1. a-InGaZnO4 (low density, 4.75 g/cc), Ga atom (bonded to 4 O; 2.37 Å from the defect) at interstitial H (charge -1; as a hydroxyl; nearest metals Ga at 2.4 Å, Zn at 2.7 Å, In at 2.7 Å, In at 2.9 Å and Ga at 2.9 Å): r2SCAN meta-GGA (remark: not checked against measurements; a learned potential made the glass; it may ionize in a larger cell; metals trap two of the electrons, and in HSE06 such forms are almost never as stable as charge +1; without the cell's charged background, about 0.2 eV higher per unit of positive charge; with the core hole its sign may differ) initial-state Ga 1s core-level binding energy shift relative to the Ga average in the defect-free film -0.16 eV, initial-state chemical shift of the Ga 1s XPS binding energy from the same atom's defect-free value -0.01 eV